First-principles data

formula & system & functional & remark & ε(-1/-2) − E$_{VBM}$, Si$_{0.75}$Ge$_{0.25}$ [eV] \\
\hline
single silicon vacancy near the boundary between SiO$_2$ and (110) Si$_{0.75}$Ge$_{0.25}$ epitaxially strained to Si & 4.7 angstroms inside the Si$_{0.75}$Ge$_{0.25}$ from interface 1, at a site with 1 Ge and 3 Si bonds & r²SCAN & one site in one model; one charge is only metastable; the same calculation in HSE06 missed its lab check & 0.64 \\
In on Si's site with added H near the interface of pseudomorphic Si0.75Ge0.25 on Si(001) & distance from interface 1 into the Si: 3.4 Å & TASK & one site in one model; a metastable level in HSE06; the passivant doesn't stay bonded at the defect; the same calculation in HSE06 missed its lab check & 0.42 \\